## amorphous SiBCN with 8% H (modelled as Si28B24N54C8H10), reaction B-N + H2O → B-OH + H-N of one molecule with one B-N bond, at one 1.45 Å bond picked for a low transition state, with the attacked B bonded to 3 N, and the leaving N to 1 H and 2 B at angles of 104° and 118° to the bond
r²SCAN+rVV10 results
remark: the glass is a bond-switching model; this glass's gap and easiest reactions may be those of defects; the attacked bond doesn't fully break
calculated supercell bandgap at the Γ point in the transition state: 2.67 eV
calculated E_g(Γ) of the product cell: 2.74 eV

## amorphous hydrogenated silicon carbonitride (a-SiCN:H) containing 39 at.% hydrogen (Si36N22C28H54 model), reaction Si-N + HBr → Si-Br + H-N of one molecule with one Si-N bond, at one 1.77 Å bond picked as typical, with the attacked Si bonded to 1 N and 3 C, and the leaving N to 3 Si at angles of 113° and 119° to the bond
PBE0-D3(BJ) on r²SCAN+rVV10 geometries results
remark: the glass is a bond-switching model; the highest of 2 saddles
calculated supercell bandgap at the Γ point in the transition state: 4.44 eV

## amorphous SiOC (9 at.% C, no H, modeled as Si42C10O64), reaction Si-O + NH3 → Si-NH2 + H-O of one molecule with one Si-O bond, at one 1.61 Å bond picked as typical, with the attacked Si bonded to 4 O, and the leaving O to 2 Si at an angle of 129° to the bond
PBE0-D3(BJ) on r²SCAN+rVV10 geometries results
remark: the glass is a bond-switching model
calculated Γ-point band gap of the cell before the molecule is introduced: 6.84 eV
calculated cell bandgap at the Γ point with the molecule adjacent, prior to reaction: 6.41 eV

## Si-rich a-SiN:H with 13 at.% H (Si52N56H16 model), reaction Si-H + H2O → Si-OH + H2 of one molecule with one Si-H bond, at one 1.48 Å bond picked as typical, with the attacked Si bonded to 1 H and 3 N, and the leaving H to 1 Si
PBE0-D3(BJ) on r²SCAN+rVV10 geometries results
remark: the glass is a bond-switching model
calculated Γ-point band gap of the cell before the molecule is introduced: 3.99 eV
calculated cell bandgap at the Γ point with the molecule adjacent, prior to reaction: 3.97 eV
calculated supercell bandgap at the Γ point in the transition state: 3.98 eV
calculated E_g(Γ) of the product cell: 4.02 eV

## hydrogenated amorphous silicon carbide (SiC:H) with 42% H (modelled as Si40C44H60), reaction Si-CH3 + H2O → Si-OH + CH4 of one molecule with one Si-CH3 bond, at one 1.88 Å bond picked for a low transition state, with the attacked Si bonded to 2 C and 2 Si, and the leaving C to 3 H and 1 Si at angles of 108°, 109° and 114° to the bond
PBE0-D3(BJ) on r²SCAN+rVV10 geometries results
remark: the glass is a bond-switching model
calculated Γ-point band gap of the cell before the molecule is introduced: 4.35 eV
calculated cell bandgap at the Γ point with the molecule adjacent, prior to reaction: 4.36 eV
calculated supercell bandgap at the Γ point in the transition state: 4.27 eV
calculated E_g(Γ) of the product cell: 4.40 eV

## FSG dielectric (SiOF) with [F] = 7 at.% (Si36F8O68), reaction Si-O + NH3 → Si-NH2 + H-O of one molecule with one Si-O bond, at one 1.62 Å bond picked as typical, with the attacked Si bonded to 4 O, and the leaving O to 2 Si at an angle of 141° to the bond
PBE0-D3(BJ) on r²SCAN+rVV10 geometries results
remark: the glass is a bond-switching model
calculated Γ-point band gap of the cell before the molecule is introduced: 8.45 eV
calculated cell bandgap at the Γ point with the molecule adjacent, prior to reaction: 6.53 eV
calculated supercell bandgap at the Γ point in the transition state: 6.97 eV
calculated E_g(Γ) of the product cell: 7.55 eV

## amorphous Si2N2O, reaction Si-N + HBr → Si-Br + H-N of one molecule with one Si-N bond, at one 1.75 Å bond picked as typical, with the attacked Si bonded to 2 O and 2 N, and the leaving N to 3 Si at angles of 131° and 132° to the bond
PBE0-D3(BJ) on r²SCAN+rVV10 geometries results
remark: a learned potential made the glass
calculated Γ-point band gap of the cell before the molecule is introduced: 5.91 eV
calculated cell bandgap at the Γ point with the molecule adjacent, prior to reaction: 5.50 eV
calculated supercell bandgap at the Γ point in the transition state: 4.83 eV
calculated E_g(Γ) of the product cell: 5.76 eV

## amorphous Zr2Al2O7, reaction Al-O + HF → Al-F + H-O of one molecule with one Al-O bond, at one 1.78 Å bond picked as typical, with the attacked Al bonded to 5 O, and the leaving O to 2 Al and 1 Zr at angles of 95° and 136° to the bond
PBE0-D3(BJ) on r²SCAN+rVV10 geometries results
remark: a learned potential made the glass; the molecule falls apart with no barrier; the attacked bond doesn't fully break
calculated E_g(Γ) of the product cell: 5.93 eV

## a-GeO2, reaction Ge-O + HF → Ge-F + H-O of one molecule with one Ge-O bond, at one 1.76 Å bond picked as typical, with the attacked Ge bonded to O at 1.74, O at 1.76, O at 1.76 and O at 1.77 Å, and the leaving O to 2 Ge at an angle of 126° to the bond
PBE0-D3(BJ) on r²SCAN+rVV10 geometries results
remark: a learned potential made the glass; the attacked bond doesn't fully break
calculated supercell bandgap at the Γ point in the transition state: 5.73 eV
calculated E_g(Γ) of the product cell: 5.66 eV

## amorphous SiOₓ with x = 1.5 (modelled as Si44O66), reaction Si-Si + H2O → Si-OH + H-Si of one molecule with one Si-Si bond, at one 2.41 Å bond picked for a low transition state, with the attacked Si bonded to 2 O and 2 Si, and the leaving Si to 4 Si at angles of 97°, 118° and 121° to the bond
r²SCAN+rVV10 results
remark: the glass is a bond-switching model
calculated Γ-point band gap of the cell before the molecule is introduced: 3.39 eV
calculated cell bandgap at the Γ point with the molecule adjacent, prior to reaction: 3.49 eV
calculated supercell bandgap at the Γ point in the transition state: 2.68 eV
calculated E_g(Γ) of the product cell: 3.34 eV

## densified a-SiO2, reaction Si-O + H2O → Si-OH + H-O of one molecule with one Si-O bond, at one 1.63 Å bond picked as typical, with the attacked Si bonded to 4 O, and the leaving O to 2 Si at an angle of 131° to the bond
PBE0-D3(BJ) on r²SCAN+rVV10 geometries results
remark: the glass is a bond-switching model
calculated Γ-point band gap of the cell before the molecule is introduced: 8.19 eV
calculated cell bandgap at the Γ point with the molecule adjacent, prior to reaction: 7.71 eV